First-principles data

Task: estimate the HISS result for a Co_Al center in alpha-Al2O3 in R-3c, #167 (net spin 0 μB at charge 0 and 1 μB at charge -1, in a metastable form at charge -1) (remark: a lower electronic state was found; such values missed their lab check).
Answer: E_rel (q = 0, from the q = -1 geometry) 1.58 eV, S (q = 0, from the q = -1 geometry) 20, effective vibrational energy ħΩ of the charge 0 state along the 0/-1 configuration coordinate 71 meV, E_rel (q = -1, from the q = 0 geometry) 1.63 eV, S (q = -1, from the q = 0 geometry) 22 and effective vibrational energy ħΩ of the charge -1 state along the 0/-1 configuration coordinate 67 meV

Task: estimate the rev-vdW-DF2 result for CH3CH2O adsorbed on the MeCp-precovered Ir(111) surface (1.9 MeCp/nm²) (1.61 nm² cell).
Answer: shortest O-Ir distance (adsorbate O, surface Ir) 2.01 angstrom, max. C-H bond length (adsorbate) 1.12 angstrom, internal C-C bond length of the adsorbate 1.52 angstrom and internal C-O bond length of the adsorbate 1.41 angstrom

Task: estimate the rev-vdW-DF2 result for CH3C* → CH3* + C* on the Ni/Si-terminated (010) facet of NiSi in the b < a < c axis setting (remark: the barrier may be too low, as DFT didn't follow the whole path).
Answer: carbon–carbon distance in the transition structure (bond being broken) 2.28 angstrom, imaginary frequency of the transition state (magnitude, rigid slab) 171 1/cm, net atomic Bader charges summed over the adsorbate in the transition state -1.76 e and zero-point energy contribution to the forward activation barrier -0.07 eV

Q: What does PBEsol on r2SCAN geometries give for one impact of a neutral 50 eV Ar atom on F-terminated Si(100)-(2×1) (one F per dimer atom) (incident at 55° from the normal, on a line that passes 1.84 Å from F 1.5 Å above the top and 1.23 Å from F 1.5 Å above the top, slab at 0 K, at the moment of the greatest force on the projectile) (remark: not checked against measurements; one trajectory, not a mean)?
A: The potential energy relative to the slab at rest and the projectile at infinity is 11.42 eV.

Q: What does r2SCAN+rVV10 give for F-adsorbed HfN(100) (θ = 29.4 F/nm², initially adsorbate-free surface) (0.81 nm² cell) (remark: a rebuilt layer, which a real surface needn't reach; from a provisional projection; the slab may be too thin)?
A: The ⟨ICOHP⟩ of intact Hf–N back bonds before modification (lifted surface Hf bearing 4 added F) is -4.00 eV and the average ICOHP of the intact Hf–N back bonds after modification for a lifted surface Hf atom bonded to 4 added F is -4.20 eV.

Task: estimate the r2SCAN meta-GGA result for Ge in P63/mmc, #194 (hexagonal-diamond structure, in tension along [0001], other stresses relaxed).
Answer: transverse strain ε_⊥ orthogonal to [2-1-10] and the load under an applied tensile strain of 15% -1.0 %, transverse strain ε_⊥ orthogonal to [2-1-10] and the load under an applied tensile strain of 17.5% -1.1 %, transverse strain ε_⊥ orthogonal to [2-1-10] and the load under an applied tensile strain of 20% -1.2 % and transverse strain ε_⊥ orthogonal to [2-1-10] and the load under an applied tensile strain of 22.5% -1.2 %

Task: estimate the LAK on r2SCAN geometries result for a Zn atom (bonded to 4 O at 1.96 to 2.02 Å) in amorphous In-Ga-Zn oxide (In:Ga:Zn = 1:3:6) (defect-free, quenched sample 5) (remark: such values missed their lab check; a learned potential made the glass).
Answer: ⁶⁷Zn quadrupole coupling C_Q (eQV_zz/h) 5.9 MHz

Q: What does r2SCAN meta-GGA give for vacancy-mediated La diffusion in Ta2N in P-31m, #162 (on Ta's site, paired with a vacancy of Ta) (remark: this method missed its lab check)?
A: The E_a for diffusion at constant c_v is 3.32 eV.